Calculated properties

gaseous OsO2Cl2, name: dichlorodioxoosmium by ωB97X-D3(BJ) → centre-to-ligand Os–O distance 1.672 Å, centre-to-ligand Os–Cl distance 2.237 Å, θ_Cl-Os-Cl 88 deg, θ(Cl–Os–O) 109 deg, θ_O-Os-O 126 deg
gaseous OsOCl3⁻, singlet, anion of: trichlorooxoosmium by ωB97X-D3(BJ) → Os–O distance 1.671 Å, centre-to-ligand Os–Cl distance 2.304 Å, minimum Cl-Os-Cl angle 98 deg, widest Cl–Os–Cl angle 99 deg, θ(Cl–Os–O) 119 deg